DFT results

PBEsol predicts that a (0001) film of TaMo4 (about 14 Å thick ({111} on the underlying cubic axes), with Nb for the outermost Mo) has a density of states within about 0.2 eV of the Fermi level of 0.650 states/eV per atom.
PBE predicts that a (0001)-oriented film of Mn$_{3}$Ir (t ≈ 8 Å, outermost Mn atoms replaced with Al) has a density of states within about 0.2 eV of the Fermi level of 0.965 states/eV per atom.
LDA gives a nanosheet of 2H-niobium(IV) sulfide (space group No. 194) (2 monolayers) a density of states within about 0.2 eV of the Fermi level of 0.829 states/eV per atom.
PBE predicts that TiVO$_{4}$ (space group No. 65) has a density of states within about 0.2 eV of the Fermi level of 0.465 states/eV per atom, a spin polarisation near the Fermi level of 99.71 % and a largest spin moment on one atom of 0.910 μB.
r2SCAN gives a CsAgF$_{3}$(100) slab (space group No. 140) (9.5-Å-thick slab) a density of states within about 0.2 eV of the Fermi level of 0.239 states/eV per atom.
PBE+D3(BJ) gives a sheet of vulcanite (CuTe) (space group Pmmn) (3 layers) a density of states within about 0.2 eV of the Fermi level of 0.329 states/eV per atom.
optB88-vdW gives an α-tungsten diphosphide(100) slab (7.4-Å-thick slab) a density of states within about 0.2 eV of the Fermi level of 0.554 states/eV per atom.
PBEsol gives the (100) surface of LaCo2B2 (space group I4/mmm) (3.6 Å film) a density of states within about 0.2 eV of the Fermi level of 0.492 states/eV per atom.
PBE predicts that a (0001)-oriented film of titanium (t ≈ 9 Å, outermost Ti atoms replaced with Ta) has a density of states within about 0.2 eV of the Fermi level of 1.795 states/eV per atom.
PBEsol gives the (11-20) surface of ZrTi2 (space group P-6m2) (11.7 Å film) a density of states within about 0.2 eV of the Fermi level of 1.463 states/eV per atom.
optB88-vdW predicts that NaAuPb (space group No. 69) has a density of states within about 0.2 eV of the Fermi level of 0.337 states/eV per atom.
PBEsol gives RuCoSi$_{2}$ (space group No. 4) a density of states within about 0.2 eV of the Fermi level of 0.598 states/eV per atom, a spin polarisation near the Fermi level of -12.56 % and a largest spin moment on one atom of 0.555 μB.
PBE predicts that PdNi$_{2}$ (space group No. 164) (remark: doubtful) has a density of states within about 0.2 eV of the Fermi level of 1.693 states/eV per atom.
PBEsol predicts that a (10-10)-oriented film of metallic silver (t ≈ 10 Å, outermost Ag atoms replaced with Pd) has a density of states within about 0.2 eV of the Fermi level of 0.334 states/eV per atom.
LDA gives a NiPt(11-20) slab (space group No. 166) (8.0-Å-thick slab) a density of states within about 0.2 eV of the Fermi level of 1.807 states/eV per atom, a spin polarisation near the Fermi level of -55.57 % and a largest spin moment on one atom of 0.890 μB.
PBE gives a (001) film of NiAl2 (about 12 Å thick ({001} on the underlying tetragonal axes), with Ge for the outermost Al) (remark: doubtful) a density of states within about 0.2 eV of the Fermi level of 0.397 states/eV per atom.